LaGa2 in P6/mmm was studied in r2SCAN, where its bandwidth of hyperbolic dispersion equals 0.00 eV, its metric chroma (C*) equals 4, its lightness in CIE L*a*b* colour space equals 71.7, its red–green coordinate a* equals 2, its yellowness (b*) equals -4 and its smallest principal plasma frequency ħω_p equals 3.31 eV. Within r2SCAN, AlCr₅V₆ in Immm is found to have a bandwidth of hyperbolic dispersion of 0.00 eV, a metric chroma (C*) of 3, a lightness in CIE L*a*b* colour space of 79, a red–green coordinate a* of 0.00, a yellowness (b*) of -3 and a smallest principal plasma frequency ħω_p of 3.24 eV.